With rVV10, we obtain for 1T-titanium diselenide (No. 164) a near-Fermi-level density of states (DOS, window half-width ≈ 0.4 eV) of 0.388 states/eV per atom.